Simulation summary

- a-InGaZnO4 (low density, 5.24 g/cc), O atom (neighbours Ga at 1.94 Å (which has 5 O), Zn at 1.97 Å (4 O), Zn at 2.09 Å (4 O), In at 2.16 Å (5 O)), defect-free, quenched sample 1, 1 eV broadening, energy scale calibrated to ZnO's measured peak: LAK with a full core hole on r2SCAN geometries (remark: such values missed their lab check; a learned potential made the glass) O K-edge absorption onset at a cross section of 0.25 Mb 531.78 eV, center of gravity of the O K-edge absorption from 528 to 548 eV 538.80 eV, photon energy of the 1st of 3 absorption maxima at the oxygen K edge 534.0 eV, photon energy of O K-edge absorption peak 2 of 3 537.1 eV, O K-edge XANES peak position (peak 3 of 3) 541.5 eV